DFT results

At the r²SCAN level, O diffusion along the Σ3 (112)[1-10] symmetric tilt grain boundary in fcc Rh (remark: this method missed its lab check) shows a segregation energy from its most stable site in bulk Rh (negative if bound) of -0.99 eV.